First-principles data

1. Ag2HgSiS4 (space group I-42m), F dopant on a S site, in the growth that favours it most: r²SCAN with HSE06 band edges E_form (EF at midgap) 0.64 eV